{"formula": "trigonal Pd3Si2", "sg": "P-3m1, trigonal", "xc": "r2SCAN", "volume per atom [Å^3/atom]": 15.0}
{"formula": "rhombohedral CaYSe2", "sg": "R-3m, rhombohedral", "xc": "SevenNet-l3i5 (machine-learned potential)", "volume per atom [Å^3/atom]": 25.1}
{"formula": "cubic Pd3In", "sg": "Pm-3m, cubic", "xc": "PBEsol+SOC", "volume per atom [Å^3/atom]": 15.6}
{"formula": "tetragonal FeNiAl2", "sg": "P4/mmm, tetragonal", "xc": "MACE-MPA-0 (machine-learned potential)", "volume per atom [Å^3/atom]": 11.8}